At the PET-OMat-S (machine-learned potential) level, Zr<sub>3</sub>MoC<sub>4</sub> (C2/m) shows a bulk modulus of 241 GPa. According to PW91, PtAu (P4/mmm) has a bulk modulus of 188 GPa. According to DFT (PBEsol), CsRb<sub>3</sub>H<sub>4</sub> (Pm-3m) has a bulk modulus of 12 GPa. According to DFT (PBEsol), NaTh3 (Pm-3m) has a bulk modulus of 49 GPa.